Calculated properties

We ran HISS on Cu2HgSnTe3Se (Cm) and found that its directionally averaged hole effective mass (harmonic mean) is 0.182 m_e and its mixing enthalpy with respect to I-42m Cu2HgSnTe4 and I-42m Cu2HgSnSe4 is 8.701 meV atom⁻¹.
We ran GAM on Rb2PdF3Br (Amm2) (remark: doubtful) and found that its directionally averaged hole effective mass (harmonic mean) is 2.386 m_e.
We ran r2SCAN meta-GGA on Li2BaP2 (I4/mmm) and found that its directionally averaged hole effective mass (harmonic mean) is 0.501 m_e.
When Al4PAsSb2 (R3m) is calculated with mBJ, the directionally averaged hole effective mass (harmonic mean) is 0.303 m_e.
When MgHg2Zn2Se5 (I-4m2) is calculated with TASK, the directionally averaged hole effective mass (harmonic mean) is 0.321 m_e.
When Ba2Ca2BiTe2Br (I4/mmm) is calculated with r2SCAN+D4+SOC, the directionally averaged hole effective mass (harmonic mean) is 0.249 m_e.
We ran vdW-DF3-opt2 on BeZn3SeTeS2 (Pmm2) (remark: doubtful) and found that its directionally averaged hole effective mass (harmonic mean) is 0.459 m_e.
When zinc metavanadate (Amm2) is calculated with DFT (PBEsol) (remark: doubtful), the directionally averaged hole effective mass (harmonic mean) is 1.650 m_e.
When LuCdPO (R-3m) is calculated with r2SCAN meta-GGA, the directionally averaged hole effective mass (harmonic mean) is 0.423 m_e.
When CaMg2Sb2 (P-3m1) ((0001) in-plane biaxial strain of +1%) is calculated with DFT (PBEsol), the directionally averaged hole effective mass (harmonic mean) is 0.200 m_e, the strain energy is 1.614 meV atom⁻¹ and the avg. in-plane stress (+ = tension) is 0.934 GPa.
When Mg2HgZn2Te5 (R3m) is calculated with DFT (PBEsol), the directionally averaged hole effective mass (harmonic mean) is 0.201 m_e, the polycrystalline shear modulus in the Voigt-Reuss-Hill approximation is 14.98 GPa, the polycrystalline Young's modulus (Hill) is 40.12 GPa, the elastic stiffness constant C11 is 63.03 GPa and the elastic stiffness constant C12 is 32.06 GPa.
We ran BEEF-vdW on FrPtH (Cmcm) (remark: doubtful) and found that its directionally averaged hole effective mass (harmonic mean) is 0.875 m_e.
We ran DFT (PBEsol) on CsLaSeTe (R3m) and found that its directionally averaged hole effective mass (harmonic mean) is 0.537 m_e, its polycrystalline shear modulus in the Voigt-Reuss-Hill approximation is 16.63 GPa, its polycrystalline Young's modulus (Hill) is 42.21 GPa, its elastic stiffness constant C11 is 53.71 GPa and its elastic stiffness constant C12 is 16.96 GPa.
When NaZnCdGaO4 (I-4) is calculated with r2SCAN+rVV10 (remark: doubtful: it relaxed to a cell whose proportions differ from the given one's by over 8%), the directionally averaged hole effective mass (harmonic mean) is 0.687 m_e.
We ran r2SCAN meta-GGA on Ca3PbTe2Br4 (Pm) and found that its directionally averaged hole effective mass (harmonic mean) is 0.786 m_e.
We ran DFT (PBEsol) on AuReO4 (I-4) and found that its directionally averaged hole effective mass (harmonic mean) is 1.312 m_e.